compound, space group, system, theory, remark, result
GaAlAsSb, R3m, -2% biaxial strain parallel to (0001), optB88-vdW, -, average volume per atom 26.7 Å3/atom
δ-WN, P-6m2, -, r2SCAN, -, density of states within about 0.4 eV of the Fermi energy 0.517 states/eV per atom
Hg3Se2Te, Imm2, -, PET-MAD-S 1.6 (machine-learned potential), -, K0 43 GPa
rhenium diboride, R-3m, -, r2SCAN, without LO-TO splitting, highest phonon wavenumber at q = 0 (without LO–TO splitting) 882 cm⁻¹
alpha-PbO2-type germanium dioxide, -, shear strain of +4.5% between the [010] and [100] directions, r2SCAN, -, mean nearest-neighbour distance 1.854 Å; shortest bond length from O to its first coordination sphere 1.850 Å; maximum first-shell bond length around oxygen 1.984 Å
Cd2Mg2SeTe3, Pmm2, -, PBEsol, -, transverse wave speed cT in a polycrystalline solid 1.663 km/s; elastic Debye temperature θD 175.5 K
Hf5W, P4/mmm, -, PET-OMat-S (machine-learned potential), -, E_form 0.13 eV/atom
TiNi5, Cmmm, [001] axis strained uniaxially by -2%, r2SCAN, -, density of states within about 0.2 eV of the Fermi energy 1.029 states/eV per atom; strain energy per atom 2.096 meV/atom; tension-positive uniaxial stress -3.020 GPa